First-principles data

| formula | space group | case | functional | remark | result |
|---|---|---|---|---|---|
| cobalt on Ru sites in the RuAl(110) / Ti-terminated TiN(111) coincidence interface | - | solute on the most open Ru site, one per 1.64 nm², 13:21 cell match, 11.3° rotation, TiN strain 1.7% and -1.2% | r²SCAN | not checked against measurements; an idealized interface, with no sites tried inside the TiN | segregation energy from a substitutional site in bulk RuAl (negative if bound) 0.36 eV |
| amorphous HfO2 with 6.7 OH/nm² | - | reaction O-H* + TaCl5 → O-TaCl4* + HCl (first ligand exchange), 1.19 nm² simulation cell | rev-vdW-DF2//r2SCAN+rVV10 | r2SCAN+rVV10 missed its lab check on barriers; a higher saddle may lie on the way; one patch of a glass that a learned potential made; the saddle covers only a later part of the step; the saddle may be that of another motion | activation barrier (from an intermediate) 0.52 eV; transition-state energy (relative to the separated reactants) -1.51 eV; overall barrier (largest rise from any state to a later one, desorption included) 0.52 eV |
| the reactant complex of the gas-phase abstraction Ru(dmbd)(CO)3 + O → Ru(CH3C(CH2)C(CH2)CH2)(CO)3 + OH | - | triplet; dmbd: 2,3-dimethylbutadiene | ωB97M-V//ωB97X-D3(BJ) | not checked against measurements | enthalpy at 298 K relative to the separated reactants -95.6 kJ/mol |
| a-InGaZnO (In:Ga:Zn = 5:1:6) | - | O atom (bonded to 4 Zn; 3.46 Å from the defect) at an O vacancy (charge 0; the missing O was bonded to 1 In and 2 Zn; nearest metals In at 1.3 Å, Zn at 1.7 Å, Zn at 2.7 Å, Zn at 2.8 Å and Zn at 3.2 Å) | r²SCAN | such values missed their lab check; a learned potential made the glass; includes a lasting rearrangement of the glass | quadrupole coupling C_Q of ¹⁷O 1.75 MHz; field-gradient asymmetry η 0.50 |
| Ir(cyclo[C(CH2)CHCHCHCH]) adsorbed on Ir(211) precovered with 3.7 O per nm² | - | 1.09 nm² cell | RPBE//rev-vdW-DF2 | the same calculation in rev-vdW-DF2 missed its lab check on clean surfaces | formation energy (against Ir(s), CH4(g) and H2(g)) 6.80 eV |
| Pd_Ni substitutional defect 4.4 Å beneath the Ni-terminated (100) surface of δ-Ni2Si | - | c > a > b cell setting | r2SCAN+rVV10 on rescaled rev-vdW-DF2 geometries | the same calculation in rev-vdW-DF2 missed its lab check on pure metals; the clean slab may be magnetic | substitution energy (Pd taken from solid Pd, Ni returned to ferromagnetic solid Ni) 0.12 eV |
| reconstructed fluorinated wurtzite ZnO(10-10) surface bearing F, after adsorption of 3.0 HF molecules per nm² | - | reaction HF(g) → HF(surface, split or whole), in-plane supercell area: 1.34 nm2 | r2SCAN+rVV10 | not checked against measurements; a rebuilt layer, which a real surface needn't reach | mean reaction energy (from zero up to this coverage) -1.04 eV |
| dangling bond on twofold Hf-coordinated O with H added near the interface between amorphous HfO2 and a WS2 monolayer | - | distance from interface 2 into the amorphous HfO2: 1.5 Å | HSE06+D3(BJ) | one site in one model; shallow levels aren't counted; a lower structure may be missing | stable charge across the gap of monolayer WS2 0.00 e |
| Cd/1H-MoTe2 free-standing monolayer with one Te2 double vacancy, both Te atoms of a column removed (one Cd atom) | - | at the relaxed adatom position | r2SCAN+rVV10 | - | Bader charge of Cd 0.19 e; Hirshfeld moment of Cd 0.55 μB; net spin moment 2 μB; shortest Cd-Mo distance 2.98 Å |
| the reaction Co(CH3C(O)CC(CH3)O)* → Co* + CH3C(O)CC(CH3)O* on Co/Si-terminated CoSi2(110) | - | - | harmonic transition-state theory on r2SCAN+rVV10//rev-vdW-DF2 | the same calculation in rev-vdW-DF2 missed its lab check on barriers; the barrier may be too low, as DFT didn't follow the whole path | log10 of the forward rate constant in s⁻¹ (200 °C) 8.7; log10 of the forward rate constant in s⁻¹ (300 °C) 9.4; log10 of the forward rate constant in s⁻¹ (400 °C) 9.9 |
| the gas-phase dissociative ionization e⁻ + MgH(NEt2) → MgH⁺ + NEt2 + 2 e⁻ | - | - | PBE0-D3(BJ)//ωB97X-D3(BJ) | not checked against measurements | thermochemical threshold energy at 0 K 9.92 eV |
| PZO | #55 | Ar interstitial | DD-RSH-CAM | this charge state isn't settled | distance from the Ar atom to its nearest neighbour, Pb (charge +2) 2.84 Å; distance from the Ar atom to its nearest neighbour, O (charge 0) 2.53 Å; distance from the Ar atom to its nearest neighbour, O (charge -2) 2.47 Å |
| B at the Σ3 (112)[1-10] symmetric tilt grain boundary (coherent twin) in bcc W | - | interstitial, 2.71 solute atoms per nm² | r²SCAN | - | shortest B-W distance 2.09 Å; Bader charge of the B solute -1.32 e; expansion normal to the boundary, relative to the clean one 0.14 Å |
| O vacancy in the interfacial region of orthorhombic Hf0.5Zr0.5O2(100) on amorphous Al2O3 | - | 1.3 Å into the amorphous Al2O3 from interface 1, at a site bonded to 3 Al, Fermi level at the VBM of orthorhombic Hf0.5Zr0.5O2, against O2 molecules | r²SCAN | one site in one model; includes a wider rearrangement of the stack; not converged with the cell's size; a lower structure may be missing; not checked against measurements | formation energy (charge +2) 0.75 eV |
| ZrO2:(Y,Nb) in the polar Pca2₁ phase, on 6.25% and 6.25% of cation sites respectively | - | (001) film, equibiaxial strain +2%, one SQS realization (Zr28Y2Nb2O64), lowest unconstrained path found for polarization switching in 32 f.u. | r2SCAN+rVV10 | - | volume per cation site (at the transition state) 35.30 Å³; calculated band gap (at the transition state) 3.7 eV |
| 4H-SiC | P63mc | Cl on C's site next to Mg on Si's site, 4H polytype, charge 0, spin 1/2, on the hexagonal site of C and the quasi-cubic site of Si, about C1 symmetry, nucleus: Mg with 3 C at 2.02 to 2.03 Å and 1 Cl at 2.32 Å, part of the defect, 3.87 Å from the atom with the most spin | r2SCAN on HSE06 geometries | - | quadrupole coupling eQVzz/h of ²⁵Mg 28.3 MHz; net spin on the atom (in its Voronoi cell) 0.001 electrons |
| non-polar orthorhombic (Pbcn) Hf0.5Zr0.5O2 with N on 1.56% of the anion sites and F on 1.56% of the anion sites | - | stress-free, one quasi-random Hf16Zr16O62NF cell | r2SCAN+rVV10 | - | volume per cation site 36.68 Å³ |
| corundum (aluminum oxide) | - | interstitial Al, M_tot = 1 μ_B at q = +2, M_tot = 0 μ_B at q = +1 | HISS | one charge is never the lowest (negative U); this method missed its lab check | transition level above valence band (+2/+1) 6.93 eV; transition level below conduction band (+2/+1) 2.52 eV |
| P42/nmc-phase Hf0.5Zr0.5O2(100) slab between two N-terminated TiN(111) contacts held at the same potential | - | 8 cation planes thick, ordered alloy, clamped to the polar phase's lattice, pseudocubic indices, fourfold axis in the plane along the polar phase's long axis, rock-salt TiN strained to fit the film, abrupt single-domain model, at the narrower of its two interfaces | r2SCAN+rVV10 | not checked against measurements; the film didn't stay uniform, so its phase and any polarization are only the starting ones; an electrode reconstructed; the film reconstructed here | areal density of contacts from the film's Zr to the electrode's N 3.8 per nm²; shortest length of contacts from the film's Zr to the electrode's N 2.28 Å; mean length of contacts from the film's Zr to the electrode's N 2.36 Å; areal density of contacts from the film's Hf to the electrode's Ti 11.4 per nm²; shortest length of contacts from the film's Hf to the electrode's Ti 2.88 Å; mean length of contacts from the film's Hf to the electrode's Ti 3.38 Å |
| tetragonal STO | #140 | Os replacing Ti, M_tot = 2 μ_B at q = +2, M_tot = 3 μ_B at q = +1 | DD-r2SCAN + one-dimensional multiphonon theory with HSE06 coupling | the carrier changes its orbital on the way; depends on the cell's size; may include a distortion of the host itself; other routes probably dominate; such values missed their lab check badly, and real capture can be far faster | direct multiphonon capture cross-section at 300 K (electron capture at charge +2) 3.9e-20 cm² |
| (110)-oriented Si slab with each top Si atom singly terminated by H | - | one impact of a neutral 25 eV Ar atom, impinging normally, impact parameters 1.30 Å (H, 1.2 Å above the top) and 1.31 Å (Si, at the top), slab 0 K, depth below the host's uppermost atom, negative if above | r2SCAN molecular dynamics | one trajectory, not a mean | depth of the projectile (at 1.2 fs) -3.89 Å; depth of the projectile (at 7.1 fs) -3.24 Å; depth of the projectile (at 13.1 fs) -2.59 Å; depth of the projectile (at 19.2 fs) -1.94 Å; depth of the projectile (at 25.9 fs) -1.28 Å; depth of the projectile (at 34.1 fs) -0.59 Å |
| reaction SiH3Cl* → SiH2Cl* + H* on Si-terminated PtSi(011) (axes b < a < c) precovered with 5.1 F per nm² | - | periodic surface cell of 1.58 square nanometres | r2SCAN+rVV10//rev-vdW-DF2 | not checked against measurements; the surface itself rearranges; the layer rearranges into a higher form than its reference, and a lower one may exist; the products may have a lower form, or attract | reaction energy (each species adsorbed separately) 0.74 eV |
| rutile (titanium dioxide) | - | Si interstitial | DD-RSH-CAM | a lower state may be missing; this method missed its lab check | transition level below conduction band (+4/+3) 0.29 eV |
| amorphous In-Ga-Zn oxide (In:Ga:Zn = 5:1:3) | - | O atom (bonded to 1 In and 2 Ga; 3.46 Å from the defect) at interstitial H (charge -1; as H on metal; nearest metals Zn at 1.7 Å, In at 1.9 Å, In at 2.7 Å, In at 3.3 Å and Ga at 3.3 Å) | r²SCAN | such values missed their lab check; a learned potential made the glass; usually not the lowest form at this charge | quadrupole coupling C_Q of ¹⁷O 5.41 MHz; field-gradient asymmetry η 0.55 |